Task: estimate the DFT-LDA result for a sheet of MnBi₂Te₄ (parallel-stacked bilayer, Te on top of Bi).
Answer: E_vac − E_CBM 4.50 eV

Q: What does PET-OMat-S (machine-learned potential) give for ZrWSn₂Se₄S₄ [C2/m] (superlattice with a 1 + 1 repeat)?
A: The V/N is 26.1 Å³/atom.

Q: What does optB86b-vdW give for a sheet of tantalum disulphide (double layer, interlayer rotation 180°, S–S eclipsed across the interface)?
A: The WF is 6.09 eV.

Q: What does GGA-PBEsol give for ZnCdHg2S4 [P3m1] (2 + 2 superlattice)?
A: The ΔEf is -0.45 eV atom⁻¹.

Q: What does RPBE give for ZrTi₂VGe₄ [Pmmm]?
A: The density of states N(E) averaged over approximately EF ± 0.4 eV is 0.673 states/eV per atom.

Q: What does GGA-PBEsol give for CoPtNi₂ [P2/m]?
A: The avg. distance from Pt to its 12 NNs is 2.553 angstrom.

Task: estimate the AM05 result for MnNiSTe [P3m1].
Answer: V/N 16.3 Å³/atom

Task: estimate the DFT-LDA result for a sheet of niobium(IV) sulfide (parallel-stacked bilayer, S on top of Nb).
Answer: WF 6.36 eV

Task: estimate the MACE-MPA-0 (machine-learned potential) result for In₂NaLiO₂ [P4/mmm] (superlattice with a 1 + 1 repeat).
Answer: C44 26.47 GPa

Task: estimate the r²SCAN+rVV10 result for PtNiCu [P3m1] (remark: doubtful).
Answer: density of states N(E) averaged over approximately EF ± 0.4 eV 0.753 states/eV per atom and spin polarisation in the vicinity of the Fermi level -55.11 %

Q: What does PBE+D2 give for a sheet of molybdenum(IV) selenide (double layer, interlayer rotation 180°, Se–Se eclipsed across the interface)?
A: The E_vac − E_CBM is 3.89 eV.

Task: estimate the GGA-PBEsol result for Cs2SnPbCl6 [P4/mmm] (2 + 2 superlattice).
Answer: ΔEf -1.51 eV atom⁻¹

Task: estimate the GGA-PBEsol result for In₄P₂SbAs [P4̄m2] (superlattice with a 2 + 2 repeat).
Answer: ΔEf -0.14 eV atom⁻¹

Q: What does RPBE give for Ti4AlGaC2 [P-3m1] (2 + 2 superlattice)?
A: The density of states N(E) averaged over approximately EF ± 0.4 eV is 0.382 states/eV per atom.

Q: What does GGA-PBE give for VMoN₂ [P3̄m1]?
A: The ΔEf is -0.77 eV atom⁻¹.

Q: What does PET-OMat-S (machine-learned potential) give for Mn6AgZnN2 [P4/mmm]?
A: The V/N is 12.0 Å³/atom.